## a shorted capacitor of polar (Pca21) Hf0.5Zr0.5O2 (001) between Ti-ended TiN(111) electrodes, 8 cation planes thick, ordered alloy, rock-salt TiN strained to fit the film, abrupt single-domain model, polarization counted from cubic fluorite, polarized from bottom to top, with one O vacancy between cation planes 4 and 5 from the bottom, on a site that is fourfold in the bulk, one per 79 Å², neutral cell, planes counted from the interface that the polarization points away from
r2SCAN+rVV10 results
remark: not checked against measurements; the film became distorted at an interface
layer-projected DOS at the Fermi energy, cation layer 1: 0.23 per eV per cation
layer-projected DOS at the Fermi energy, cation layer 2: 0.014 per eV per cation
layer-projected DOS at the Fermi energy, cation layer 3: 0.0019 per eV per cation
layer-projected DOS at the Fermi energy, cation layer 4: 0.00048 per eV per cation
layer-projected DOS at the Fermi energy, cation layer 5: 0.0016 per eV per cation
layer-projected DOS at the Fermi energy, cation layer 6: 0.017 per eV per cation

## lanthanum and yttrium co-doped monoclinic ZrO2 (P21/c) on 3.12% and 3.12% of cation sites respectively, with 1.56% of O sites vacant for charge compensation, fully relaxed, single Zr30LaYO63 SQS
r2SCAN+rVV10 results
remark: not checked against measurements
K_VRH: 157 GPa
arithmetic mean of the Voigt and Reuss shear moduli: 87 GPa

## diamond (Fd-3m) with N on 0.781% of the C sites (1.4×10²¹ cm⁻³), periodic array of neutral dopants, at the undoped r2SCAN lattice, site symmetry 3m, no spin-orbit coupling
DFT (r2SCAN) results
remark: not checked against measurements
zone-folding-corrected conduction-band group velocity relative to the undoped band's, at the Fermi level that one electron per dopant would give: 0.98
spectral weight of the unfolded conduction band at the level corresponding to one electron per dopant: 76 %
N contribution to the conduction band at the energy reached by filling it with one electron per dopant: 3.0 %
conduction-band character from the original atom on the dopant site before substitution, at the one-electron-per-dopant Fermi level: 0.8 %

## a Ga dangling bond (backed by three N) near the interface of SiO2 on GaN(1-100), 0.7 Å into the GaN from interface 2, total charge 0, reaction: Ga• + H2 → Ga-H + H
RPBE results
remark: one path at one site in one model; a doubtful saddle; no saddle lies above both ends; not checked against measurements
forward barrier height: 1.47 eV

## the reaction 74/7 Ni2Si(s) + Ni(tmeda)Cl2(g) → 5/7 Ni31Si12(s) + 1/2 Si3N4(s) + 2 C(s) + 1/2 SiCl4(g) + 4 CH4(g), tmeda: tetramethylethylenediamine
optB88-vdW//rev-vdW-DF2 results
remark: this method missed its lab check, putting depositions too far uphill
reaction energy from total electronic energies: -5.32 eV
reaction free energy at 200 °C with each gas at 1 bar: -8.06 eV
reaction free energy at 300 °C with each gas at 1 bar: -8.54 eV
reaction free energy at 400 °C with each gas at 1 bar: -9.01 eV

## theta-aluminum oxide, V_Al center, charge +2, spin 3/2, on the Al site with 4 O at a mean 1.77 Å, about C1 symmetry, nucleus: O with 1 O at 1.32 Å and 1 Al at 2.16 Å, 6.36 Å from the atom with the most spin
r2SCAN on HSE06 geometries results
remark: a lower, rearranged state exists; the state is in doubt; the ground state is unsure; in a test radical the isotropic part was over 25% off the all-electron value
isotropic hyperfine interaction with the oxygen-17 nucleus: -28.4 MHz
anisotropic ¹⁷O hyperfine coupling constant b (A∥ = a + 2b): -33.8 MHz

## gas-phase reaction GeMe3(OMe) → GeMe2(OMe) + Me
ωB97M(2)//PBE0-D3(BJ) results
enthalpy of bond dissociation at 298 K: 340.9 kJ/mol

## polar orthorhombic (Pca21) Hf0.5Zr0.5O2 with Y on 6.25% of the cation sites and compensating vacancies on 1.56% of the O sites, (001) growth plane, -1% biaxial strain, disorder represented by a single quasi-random Hf15Zr15Y2O63 supercell
r2SCAN+rVV10 results
mean net Bader charge of Y: 2.23 e
mean net Bader charge of Hf: 2.72 e
mean net Bader charge of Zr: 2.68 e
mean net Bader charge of O: -1.36 e

## the gas-phase protolysis IrCp(CO)2 + N2H4 → Ir(NH2NH)(CO)2 + CpH
transition-state theory with Eckart tunneling on PBE0-D3(BJ)//ωB97X-D3(BJ) results
remark: the same calculation in ωB97M-V missed its lab check on rates
log₁₀ of the rate coefficient in cm³ molecule⁻¹ s⁻¹ at 100 °C in the high-pressure limit: -28.6
log₁₀ of the rate coefficient in cm³ molecule⁻¹ s⁻¹ at 200 °C in the high-pressure limit: -25.6
log₁₀ of the rate coefficient in cm³ molecule⁻¹ s⁻¹ at 300 °C in the high-pressure limit: -23.7
log₁₀ of the rate coefficient in cm³ molecule⁻¹ s⁻¹ at 400 °C in the high-pressure limit: -22.3

## a Ga dangling bond (backed by two As and one O) near the interface of Al2O3 on cation-terminated In0.5Ga0.5As(001), 0.5 Å into the In0.5Ga0.5As from interface 2, the lower cation-terminated (001) face of In0.5Ga0.5As against Al2O3, total charge 0, reaction: among the atoms of Ga• + HF, a step that breaks In-As, In-F, Al-O and O-H and forms Ga-F, In-H and Al-F
DFT (r2SCAN) results
remark: one path at one site in one model; the products have a lower arrangement; not checked against measurements
energy of the final state with respect to the neutral dangling bond plus free HF: -0.20 eV

## hexagonal RhSnZr (P-62m), r2SCAN-relaxed structure
PBEsol + Boltzmann transport with a constant mean free path results
remark: not checked against measurements
orbital contribution to the transverse MR ratio (3-axis avg., B·λ = 100 T·nm): 0.78 %
orbital contribution to the transverse MR ratio (3-axis avg., B·λ = 1000 T·nm): 35 %
orbital magnetoresistance with field parallel to current (average of three axes, B times mean free path = 100 T nm): 0.43 %
orbital magnetoresistance with field parallel to current (average of three axes, B times mean free path = 1000 T nm): 14 %

## CH2CH2CH2CH2CH2 ring adsorbed on Cu(111)
rev-vdW-DF2 results
adsorption-induced change in zero-point energy: -0.03 eV
net Bader charge of the adsorbate: -0.04 e
work function change upon adsorption at one adsorbate per 0.9 nm²: -0.44 eV
maximum harmonic vibrational wavenumber of the adsorbate: 2992 cm-1

## gas-phase ion-pair formation e⁻ + As(vinyl) → As⁻ + C2H3⁺ + e⁻
r2SCAN-D4//ωB97X-D3(BJ) results
remark: not checked against measurements
0 K thermochemical threshold energy: 10.76 eV

## amorphous indium-zinc oxide (1:1 In:Zn), Zn atom (bonded to 5 O; 3.81 Å from the defect) at an O vacancy holding one H (charge +1; as H on metal; the missing O was bonded to 3 In and 1 Zn; nearest metals Zn at 1.9 Å, In at 2.2 Å, In at 2.6 Å, In at 2.7 Å and Zn at 2.7 Å)
HSE06 on r2SCAN geometries results
remark: such values missed their lab check; a learned potential made the glass
⁶⁷Zn quadrupole coupling constant (C_Q): 17.9 MHz

## gas-phase reaction Sc(OAc)3 → Sc(OAc)2 + OAc
ωB97M-V//PBE0-D3(BJ) results
remark: not checked against measurements
enthalpy of bond dissociation at 298 K: 561.9 kJ/mol
ΔG_rxn at 298 K and 1 bar: 502 kJ/mol
ΔG_rxn at 500 K and 1 bar: 460 kJ/mol
ΔG_rxn at 700 K and 1 bar: 418 kJ/mol

## amorphous In-Ga-Zn oxide (In:Ga:Zn = 1:1:2), Zn atom (bonded to 4 O; 3.16 Å from the defect) at an O vacancy (charge +2; the missing O was bonded to 1 Ga and 2 Zn; nearest metals Zn at 1.9 Å, Zn at 2.1 Å, Ga at 2.6 Å, Ga at 3.1 Å and Zn at 3.2 Å)
DFT (r2SCAN) results
remark: not checked against measurements; a learned potential made the glass; without the cell's charged background, about 0.2 eV higher per unit of positive charge; with the core hole its sign may differ
Zn 1s BE shift (initial state only) vs. mean Zn BE of the defect-free film: -0.09 eV
initial-state Zn 1s core-level binding energy shift relative to the same atom in the defect-free structure: -0.09 eV